First-principles data

r2SCAN+rVV10 run on CaSn3Te4 (Cmmm, #65) finished: average volume per atom = 32.1 Å^3/atom
r2SCAN meta-GGA run on MnAlCm3S7 (P63, #173) finished: average volume per atom = 21.6 Å^3/atom
r2SCAN meta-GGA run on NbRh2 (Cmmm, #65) finished: average volume per atom = 14.9 Å^3/atom
r2SCAN meta-GGA run on Y5AsP4 (Immm, #71) finished: average volume per atom = 23.3 Å^3/atom
r2SCAN meta-GGA run on Ca4In2Al (R-3m, #166) finished: average volume per atom = 31.0 Å^3/atom
r2SCAN meta-GGA run on Na3Ca2AuO6 (C2/m, #12) finished: average volume per atom = 12.8 Å^3/atom
r2SCAN meta-GGA run on DyMnSi (Pnma) finished: average volume per atom = 19.0 Å^3/atom
r2SCAN meta-GGA run on Rb2Li2ZrO4 (C2/m, #12) finished: average volume per atom = 13.9 Å^3/atom